[the study of a defect (r²SCAN, along one configuration coordinate)] Sr2HfO4 [P42/ncm], Lu on Hf's site: defect emission linewidth (FWHM) at room temperature = 0.61 eV, defect electron-phonon coupling strength (Huang-Rhys S) = 11.3
[the study of a defect (r²SCAN, along one configuration coordinate)] WO3 [Pbcm], As on W's site: defect emission linewidth (FWHM) at room temperature = 0.72 eV, defect electron-phonon coupling strength (Huang-Rhys S) = 22.1
[the study of a defect (r²SCAN, along one configuration coordinate)] CdMgSi₂P₄ [I4̄, no. 82], Co dopant on a Si site: defect emission linewidth (FWHM) at room temperature = 0.27 eV, defect electron-phonon coupling strength (Huang-Rhys S) = 6.0
[the study of a defect (r²SCAN, along one configuration coordinate)] Cu₃PSe₂S₂ [Pmn2₁, no. 31], Mn dopant on a P site: defect emission linewidth (FWHM) at room temperature = 0.15 eV